At the HSE level, Sc3ZnS in Pm-3m shows a density of states within about 0.2 eV of the Fermi level of 0.382 states/eV per atom, a shear modulus (Hill average) of 54.33 GPa, a Young's modulus (Hill average) of 132.8 GPa, an elastic constant C11 of 207.1 GPa, an elastic constant C12 of 15.96 GPa and an elastic constant C44 of 36.53 GPa. According to r²SCAN, LuCuGe in P63/mmc (on the lattice of LuCuSi) has a density of states within about 0.2 eV of the Fermi level of 0.327 states/eV per atom.